{"formula": "an adlayer of atomic Ta on Si-terminated TaSi2(10-12)", "case": "1.53 nm² cell", "xc": "optB88-vdW//rev-vdW-DF2", "remark": "not checked against measurements; the surface itself rearranges; may be far too high, as forms that rebuild the surface were set aside", "mean formation energy per adsorbate (17.0 per nm², against Ta(s)) [eV]": 0.36, "mean formation energy per adsorbate (17.7 per nm², against Ta(s)) [eV]": 0.37}
{"formula": "an adlayer of CN on Si-terminated tetragonal MoSi2(112)", "case": "1.24 nm² cell", "xc": "optB88-vdW//rev-vdW-DF2", "remark": "not checked against measurements; the surface itself rearranges; lies above a mixture of thinner and denser layers in rev-vdW-DF2; may be far too high, as forms that rebuild the surface were set aside", "mean formation energy per adsorbate (12.9 per nm², against CH4(g), NH3(g) and H2(g)) [eV]": 2.72}
{"formula": "NH₂-covered Co/Si-terminated CoSi₂(110)", "case": "in-plane cell area 1.21 nm²", "xc": "rev-vdW-DF2", "remark": "not checked against measurements", "mean formation energy per adsorbate (13.2 per nm², against NH3(g) and H2(g)) [eV]": -0.28}
{"formula": "SiH overlayer on ScSi(010) (mixed Sc/Si termination, c < a < b)", "case": "in-plane cell area 1.16 nm²", "xc": "optB88-vdW//rev-vdW-DF2", "remark": "not checked against measurements; the program warned about an electronic state", "mean formation energy per adsorbate (12.0 per nm², against SiH4(g) and H2(g)) [eV]": -0.12, "mean formation energy per adsorbate (13.8 per nm², against SiH4(g) and H2(g)) [eV]": -0.01}
{"formula": "layer of Al adatoms on the Al-terminated (100) surface of RuAl", "case": "in-plane cell area 1.07 nm²", "xc": "RPBE//rev-vdW-DF2", "remark": "not checked against measurements; lies above a mixture of thinner and denser layers in rev-vdW-DF2", "mean formation energy per adsorbate (3.7 per nm², against Al(s)) [eV]": 0.18, "mean formation energy per adsorbate (5.6 per nm², against Al(s)) [eV]": 0.14, "mean formation energy per adsorbate (7.4 per nm², against Al(s)) [eV]": 0.10, "mean formation energy per adsorbate (9.3 per nm², against Al(s)) [eV]": 0.10, "mean formation energy per adsorbate (11.2 per nm², against Al(s)) [eV]": 0.08}
{"formula": "atomic phosphorus on Ni-terminated delta-Ni₂Si(100) (axes b < a < c)", "case": "in-plane cell area 1.05 nm²", "xc": "r2SCAN+rVV10//rev-vdW-DF2", "remark": "not checked against measurements", "mean formation energy per adsorbate (1.0 per nm², against PH3(g) and H2(g)) [eV]": -1.37, "mean formation energy per adsorbate (3.8 per nm², against PH3(g) and H2(g)) [eV]": -1.24, "mean formation energy per adsorbate (5.7 per nm², against PH3(g) and H2(g)) [eV]": -1.14, "mean formation energy per adsorbate (7.6 per nm², against PH3(g) and H2(g)) [eV]": -1.00, "mean formation energy per adsorbate (9.6 per nm², against PH3(g) and H2(g)) [eV]": -0.90, "mean formation energy per adsorbate (13.4 per nm², against PH3(g) and H2(g)) [eV]": -0.66}
{"formula": "adlayer of hfac on Ir(111)", "case": "1.61 nm² cell, hfac: hexafluoroacetylacetonate", "xc": "rev-vdW-DF2", "remark": "not checked against measurements; lies above a mixture of thinner and denser layers in rev-vdW-DF2", "mean formation energy per adsorbate (1.2 per nm², against H2O(g), CH4(g), HF(g) and H2(g)) [eV]": 8.53}
{"formula": "an adlayer of atomic C on Si-terminated C54-TiSi2(111)", "case": "1.36 nm² cell", "xc": "optB88-vdW//rev-vdW-DF2", "remark": "not checked against measurements; lies above a mixture of thinner and denser layers in rev-vdW-DF2", "mean formation energy per adsorbate (2.2 per nm², against CH4(g) and H2(g)) [eV]": 1.53}
{"formula": "adsorbed layer of F atoms on Al-terminated Al₃Ta(110)", "case": "in-plane cell area 1.4 nm²", "xc": "rev-vdW-DF2", "remark": "not checked against measurements; the surface itself rearranges; at best metastable in rev-vdW-DF2; lies above a mixture of thinner and denser layers in rev-vdW-DF2; may be far too high, as forms that rebuild the surface were set aside", "mean formation energy per adsorbate (17.2 per nm², against F2(g)) [eV]": -4.27}
{"formula": "adlayer of atomic Si on Si-terminated MnP-type RhSi(011) (axes b < a < c)", "case": "in-plane cell area 1.58 nm²", "xc": "RPBE//rev-vdW-DF2", "remark": "not checked against measurements", "mean formation energy per adsorbate (16.4 per nm², against SiH4(g) and H2(g)) [eV]": 0.02, "mean formation energy per adsorbate (17.7 per nm², against SiH4(g) and H2(g)) [eV]": 0.07}
{"formula": "BH(ads) on Co(0001)", "case": "in-plane cell area 0.85 nm²", "xc": "RPBE//rev-vdW-DF2", "remark": "not checked against measurements", "mean formation energy per adsorbate (21.2 per nm², against BH3(g) and H2(g)) [eV]": -0.88, "mean formation energy per adsorbate (23.5 per nm², against BH3(g) and H2(g)) [eV]": -0.78}
{"formula": "CH₃C(ads) on Ru(0001)", "case": "in-plane cell area 1.02 nm²", "xc": "optB88-vdW//rev-vdW-DF2", "remark": "a forced packing, past saturation", "mean formation energy per adsorbate (12.8 per nm², against CH4(g) and H2(g)) [eV]": 2.00}